Simulation summary

Compound  Space group  Method  Electron effective mass m* [m0]
C6H4Cl3CsN2O3  P21/m  r2SCAN+rVV10  5.40